Calculated properties

Compound	Space group	Case	Theory	Remark	Result
MgHg2Zn3Te6	P3m1	-3.6% [0001] uniaxial strain	HSE06 hybrid DFT	-	frequency of the lowest Γ-point optical mode (negative values denote imaginary frequencies) 16.92 cm-1
β-MoB	Cmcm	-	HSE06 hybrid DFT	-	frequency of the lowest Γ-point optical mode (negative values denote imaginary frequencies) 204.7 cm-1
Ti3Mg2	R-3m	(0001) plane strained biaxially by -0.8%	r2SCAN meta-GGA	-	frequency of the lowest Γ-point optical mode (negative values denote imaginary frequencies) 166.6 cm-1
Mo4S3SeTe4	P3m1	-	r²SCAN+rVV10	-	frequency of the lowest Γ-point optical mode (negative values denote imaginary frequencies) 15.74 cm-1
N	P42/mnm	under 3 GPa pressure	PBEsol+D3(BJ)	-	frequency of the lowest Γ-point optical mode (negative values denote imaginary frequencies) 83.59 cm-1
CaPbTe2	P4/mmm	-	DFT-LDA	-	frequency of the lowest Γ-point optical mode (negative values denote imaginary frequencies) 28.23 cm-1
LiTlS2	P-4m2	-	DFT (PBEsol)	-	frequency of the lowest Γ-point optical mode (negative values denote imaginary frequencies) 71.62 cm-1
NbAsS	Immm	-1.5% [001] uniaxial strain	SevenNet-0 (machine-learned potential)	-	frequency of the lowest Γ-point optical mode (negative values denote imaginary frequencies) 69.29 cm-1
PbGe8Si3	P3m1	-	HSE06 hybrid DFT	-	frequency of the lowest Γ-point optical mode (negative values denote imaginary frequencies) 35.23 cm-1
SrSbBiO6	P312	-1.5% [11-20] uniaxial strain	DFT (PBEsol)	-	frequency of the lowest Γ-point optical mode (negative values denote imaginary frequencies) 104.4 cm-1; ε∞ (isotropic average) 4.005; n∞ (orientational average) 2.001
CsCu2BiCl6	R-3	under 0.5 GPa pressure	r2SCAN meta-GGA	-	frequency of the lowest Γ-point optical mode (negative values denote imaginary frequencies) 15.03 cm-1; ε∞ (isotropic average) 3.335; n∞ (orientational average) 1.826; optical birefringence (extraordinary minus ordinary) -0.299
Ag2CdSiSe2Te2	Fmm2	-	PET-MAD-S 1.6 (machine-learned potential)	-	frequency of the lowest Γ-point optical mode (negative values denote imaginary frequencies) 26.84 cm-1
Mg2Sc2MoWO8	C2/m	+0.75% [010] uniaxial strain	PET-OMat-S (machine-learned potential)	not the ground state; doubtful: it relaxed to a cell whose proportions differ from the given one's by over 8%	frequency of the lowest Γ-point optical mode (negative values denote imaginary frequencies) 120.6 cm-1
ordered Mg0.4Zn0.6O	Cm	with the lattice vectors of Cd2Zn3O5	r2SCAN meta-GGA	-	frequency of the lowest Γ-point optical mode (negative values denote imaginary frequencies) 113.1 cm-1
CaMg2Ag2	I4/mmm	(100) biaxial strain, ε∥ = +2%, ε⊥ = 0	HSE06 hybrid DFT	-	frequency of the lowest Γ-point optical mode (negative values denote imaginary frequencies) 74.29 cm-1
CaYZn2Ga4	Amm2	-	PET-OMat-S (machine-learned potential)	-	frequency of the lowest Γ-point optical mode (negative values denote imaginary frequencies) 72.57 cm-1